DFT results

We ran DFT-PBEsol on B2 RuTi and found that its compression modulus is 234 GPa. We ran DFT-PBEsol on Ca3AsFBr2 (P4/mmm, no. 123) and found that its compression modulus is 40 GPa. We ran DFT-HSE06 on Pd5LaP (P4/mmm, no. 123) and found that its compression modulus is 135 GPa. We ran DFT-PBEsol on Co3Ag2Sn (C2/m) and found that its compression modulus is 139 GPa.